Calculated properties

At the r²SCAN+rVV10 level, the reaction [C5HF6O2]* + RuO4 → [C5HF6O2]O2RuO2* at a full inhibitor layer of hexafluoroacetylacetone (enol) (bound by Hhfac + NH2* → C5HO2F6* + NH3; 1.7 per nm²) on a-Si3N4 with 4.3 NH2/nm² and 4.3 NH/nm² (supercell area of 1.16 nm²) (remark: one patch of a glass that a learned potential made; the slab has a lower form) shows a reacting C-O distance at the transition state (shorter of two) of 1.95 Å and a longer reacting C-O distance at the transition state of 2.08 Å.